First-principles data

c-BN, arsenic-for-nitrogen substitution, q = +2
functional: HSE06
remark: rough, as its electronic state depends on the k-points; the force constants are rough
stretching force constant between As and B (the 3 nearest B): 22.5 eV/Å²
stretching force constant between As and B (the 4th nearest B): 9.0 eV/Å²